Simulation summary

| Formula | System | Method | Remark | E$_C$ − E$_F$ at the interface that the polarisation points away from [eV] | φ$_{Bn}$ at the interface where P points from the film into the electrode [eV] | p-type Schottky barrier with polarisation pointing away from the interface [eV] | Hole barrier Φ$_h$ at the interface with positive bound polarization charge [eV] |
|---|---|---|---|---|---|---|---|
| shorted MIM capacitor with a wurtzite Zn$_{0.67}$Mg$_{0.33}$O(0001) dielectric and Ta(110) electrodes | 8 layers of cations, ordered alloy, minority-cation zigzag chains, bcc Ta electrode at the film's in-plane lattice constant, monodomain | LDA on r²SCAN+rVV10 geometries | the same calculation in HSE06 missed its lab check; an interface reacted; carriers spilled into the film in r2SCAN+rVV10, so barriers and fields reflect a pinned band edge, not the interface | -0.47 | -0.43 | 2.14 | 2.10 |
| short-circuited Ru(0001)/wurtzite AlN(0001)/Ru(0001) capacitor | 8 cation planes thick, hcp Ru strained to fit the film, abrupt single-domain model, with 1 N added for each outermost cation at its top interface, polarized away from the top interface | PBEsol with a finer k-mesh on r²SCAN+rVV10 geometries | the same calculation in HSE06 missed its lab check | 2.76 | 2.68 | 1.46 | 1.54 |
| shorted MIM capacitor with a wurtzite Al$_{0.67}$Sc$_{0.33}$N(0001) dielectric and Pt(111) electrodes | 8 cation planes, ordered alloy, rarer cation in zigzag chains, fcc Pt strained to fit, abrupt single-domain slab, top electrode terminated by an Al plane in place of its first Pt plane, P pointing toward the top interface | r²SCAN+rVV10 | the same calculation in HSE06 missed its lab check; an electrode reconstructed | 1.77 | 1.38 | 1.43 | 1.82 |
| WZ Zn$_{0.67}$Mg$_{0.33}$O(0001) between W-terminated WN(0001) plates with no voltage across them | 8 cation layers, ordered alloy with the minority cation in zigzag chains, NiAs-structure WN electrodes strained to the film's in-plane lattice, single domain | r²SCAN+rVV10 | the same calculation in HSE06 missed its lab check; an interface reacted; carriers spilled into the film in r2SCAN+rVV10, so barriers and fields reflect a pinned band edge, not the interface | -0.63 | -0.75 | 2.77 | 2.89 |